formula & symmetry & theory & result \\
\hline
RhFe5 & P4/mmm, no. 123 & r²SCAN & μ_Rh 0.96 Bohr magnetons \\
PuRbO4 & P21/c, no. 14 & r2SCAN shifted to the HSE06 gap & refractive index for 589 nm light polarised at an angle of 24° to the a-axis 2.09; refractive index nb at 589 nm 2.18; principal refractive index at 589 nm (axis inclined 25° to c) 2.22 \\
InAg3F7 & Cm, no. 8 & r²SCAN & d ln M/d ln V 0.07; bulk modulus 59.0 GPa \\
PmNaSe2 & R-3m, no. 166 & r2SCAN+rVV10 & m* of holes parallel to the (001) plane 1.3 m_0; hole effective mass along the c axis 0.82 m_0 \\